{"compound": "zinc-blende CdS", "space_group": "F-43m", "system": "interstitial Mo", "method": "r²SCAN", "Bader charge of the Mo atom (defect charge +4) [e]": 1.42, "Bader charge of the Mo atom (defect charge +3) [e]": 1.37, "Bader charge of the Mo atom (defect charge +2) [e]": 1.10, "Bader charge of the Mo atom (defect charge +1) [e]": 0.73}
{"compound": "romarchite (tin monoxide)", "system": "Mo at an interstitial site", "method": "r²SCAN+rVV10", "Bader charge of the Mo atom (defect charge 0) [e]": 1.35}